r2SCAN meta-GGA run on Y3AsS2 (Immm) finished: magnetic moment = 0.0 μB/atom
rev-vdW-DF2 run on Sr2OsN3 (Imm2) finished: magnetic moment = 0.0 μB/atom
r2SCAN+rVV10 run on Li2PbSe2 (P-3m1) finished: average volume per atom = 23 Å³/atom
r2SCAN+rVV10 run on AuInTe2 (I-42d) finished: density = 7.18 g/cm3, energy above the convex hull of competing phases = 40 meV per atom, E_coh = 3.11 eV/atom, density of states at the Fermi level = 0.00 per eV per atom
r2SCAN meta-GGA run on antifluorite diiridium phosphide finished: magnetic moment = 0.0 μB/atom
r2SCAN meta-GGA run on PmTaO4 (P2_1/c) (remark: without LO-TO splitting) finished: highest phonon wavenumber at q = 0 (without LO–TO splitting) = 863 cm-1
r2SCAN meta-GGA run on Pt5CdP (P4/mmm) finished: density = 16.90 g/cm3, energy above the convex hull of competing phases = -56 meV per atom, E_coh = 5.11 eV/atom, density of states at the Fermi level = 0.40 per eV per atom
r2SCAN meta-GGA run on Cu2ZnGa (P-3m1) finished: computed E_gap = 0.0 eV
r2SCAN+rVV10 run on Cs2KYCl6 (Fm-3m) finished: density = 2.97 g/cm3, energy above the convex hull of competing phases = 12 meV per atom, E_coh = 4.01 eV/atom
r2SCAN, for the best-conducting or the mean polarisation run on Pt2PdSi (Cmcm) finished: lowest plasmon energy (best-conducting or mean polarization) = 19.22 eV
HSE06 with spin-orbit coupling run on KNa2Cu3P2 (R-3m) finished: difference between the direct and fundamental band gaps (HSE06+SOC) = 0.04 eV, spin–orbit lowering of the HSE06 gap Eg = 0.01 eV
r2SCAN+rVV10 run on ThB2C (R-3m) finished: solar absorptance of a flat surface = 51 %, plasmonic quality factor −ε1/ε2 at 633 nm = 0.00, reflectance at 633 nm = 48 %
HSE06 hybrid DFT run on niobium(V) oxide (P2/m) finished: formation energy per atom = -2.7 eV/atom [lab value: Nb2O5 (phase not stated): formation enthalpy = -442 kcal/mol]
r2SCAN meta-GGA run on HfNiGe (Pnma), spin-paired calculation finished: density = 11.33 g/cm3, E_coh = 5.73 eV/atom, density of states at the Fermi level = 0.123 per eV per atom
r2SCAN+rVV10 run on lithium chlorite (P4_2/ncm) finished: density = 2.26 g/cm3, energy above the convex hull of competing phases = 251 meV per atom, E_coh = 3.00 eV/atom
HSE06 hybrid DFT run on CaSn2Ge3Te6 (Pm) finished: computed E_gap = 0.8 eV
HSE06 hybrid DFT run on RbCuPdTe5 (P2_1/m) finished: computed smallest valence-to-conduction band separation at the same k-point = 1.44 eV
r2SCAN meta-GGA run on Sc(SCN)S (Pmmn) finished: electronic dielectric constant = 4.38
r2SCAN+D4 run on antimony tribromide (Pnma) finished: density = 4.33 g/cm3, energy above the convex hull of competing phases = 7 meV per atom [lab value: SbBr3 (phase not stated): density = 4.3 g/cm³ (298 K)]
r2SCAN meta-GGA run on ThMn2Al5 (Immm) finished: maximum on-site magnetic moment = 3.04 μ_B, magnetisation μ0M = 0.48 T, unsigned degree of spin polarisation at EF = 29 %, energy by which FM order is favored over the best competing order = 14 meV per magnetic atom
r2SCAN meta-GGA run on NiAs-type CuSn (P6_3/mmc) finished: width of the photon-energy range with indefinite permittivity = 0.00 eV, CIELAB chroma C*ab = 3, CIELAB L* = 93, CIE a* = -2, b* (yellowness/blueness) = 3, lowest plasma energy ħω_p over all polarisations = 7.66 eV
DD-RSH-CAM with spin-orbit coupling run on tetragonal bismuth oxide iodide finished: computed bandgap difference (lowest direct − fundamental, DD-RSH-CAM) = 0.08 eV
r2SCAN+rVV10 run on Na3VSeS3 (P2_1) finished: formation energy per atom = -1.2 eV/atom
r2SCAN+rVV10 run on Zr5RuSn2 (I4/mcm) finished: spin polarization of the current (negative for minority spin) = 11 %, root-mean-square band velocity at EF = 2.36 10⁵ m/s, min. plasma freq. over all directions = 1.94 eV, resistivity–mean free path product = 22.3 10⁻¹⁶ Ω m², resistivity times electron mean free path along the axis where the product is smallest = 14.4 10⁻¹⁶ Ω m², ρ × λ (worst-case axis) = 30.8 10⁻¹⁶ Ω m²
the Bethe-Salpeter equation (on r2SCAN's bands) run on strontium metavanadate (Pnma) finished: exciton singlet–triplet splitting = 155.4 meV, BSE-calculated electron–hole binding energy of the lowest-lying spin-singlet exciton = 1.509 eV, energy offset ΔE of the lowest optically bright exciton from the lowest singlet state = 565 meV, offset above S1 of the lowest singlet exciton that is not optically dark = 117 meV
r2SCAN+rVV10 run on Rb2NaTlF6 (Fm-3m) finished: formation energy per atom = -2.7 eV/atom
HSE06 hybrid DFT run on hafnium carbodiimide (C2/m) finished: computed smallest valence-to-conduction band separation at the same k-point = 3.49 eV
HSE06 hybrid DFT run on potassium chloride finished: computed smallest valence-to-conduction band separation at the same k-point = 6.60 eV [lab value: band gap = 8.4 eV (direct)]
r2SCAN meta-GGA run on Mg6IrGe2H6 (I4/mmm) finished: formation energy per atom = -0.3 eV/atom
r2SCAN meta-GGA run on Ba3Co(CN)3 (P6_3/m) finished: average volume per atom = 21 Å³/atom
HSE06 hybrid DFT run on Na5Y4Si4O16F (I-4) finished: computed E_gap = 6.7 eV
r2SCAN+rVV10 run on L10 TiGa finished: density = 6.38 g/cm3, energy above the convex hull of competing phases = -21 meV per atom, E_coh = 4.52 eV/atom, density of states at the Fermi level = 0.60 per eV per atom